- V4AuAlC2 (P-6m2), neutral Al vacancy, 32-atom cell: PBEsol+DMFT maximum dynamically screened moment of a d shell in the paramagnetic state 0.170 Bohr magnetons, largest instantaneous d-shell magnetic moment 1.809 Bohr magnetons
- LaAgSeTe (P2₁/c, #14): HSE06 a-axis length 6.846 Å, b 8.015 Å, unit-cell parameter c 7.891 Å
- Zr₄CoGa (P4/mcc, #124), neutral Co vacancy defect, 24-atom cell, from the pure elements: r²SCAN+rVV10 formation energy 1.86 eV
- V₂W₂CN₃ (Fmm2, #42): PBEsol+DMFT maximum dynamically screened moment of a d shell in the paramagnetic state 0.096 Bohr magnetons, largest instantaneous d-shell magnetic moment 1.690 Bohr magnetons
- PuNTe (P4/nmm, #129), neutral Pu vacancy defect, 24-atom cell: rVV10 mean outward relaxation of the nearest neighbours around the defect 0.201 Å, largest host-atom relaxation distance 0.234 Å
- Ti₄SnTe₈ (I4̄m2, #119), neutral Te on the Ti site, 26-atom cell, from the pure elements: TM (remark: doubtful: it includes the strain energy of another functional's geometry) formation energy 2.25 eV
- Sr₂FeNbO₆ (strontium iron niobate) (P2₁/c, #14): PBEsol (remark: not the ground state) net magnetization 0.49 μ_B/atom
- Ni₆BSn₂ (Fm3̄m, #225), (111) surface plane, 17.4 Å film: r²SCAN+rVV10 specific surface energy 1.65 J m⁻²
- Mg₃TiRh₄ (R3̄m, #166), (101̄0) surface plane, 5.0 Å film: HSE06 calculated band gap 0.00 eV
- Co₄PtNi₂ (R3m, #160), (112̄0) surface plane, 3.8 Å film: r2SCAN average nearest-neighbor distance 2.337 Å, z_max − z_min of the slab's atomic positions 2.848 Å, minimum interatomic distance 2.174 Å
- Ag₁₂Zn₃Ga (P4/mmm, #123): r2SCAN a-axis length 4.089 Å, unit-cell parameter c 15.88 Å
- MgZn₂F₆ (P3̄1m, #162): r2SCAN average volume per atom 11.1 Å3/atom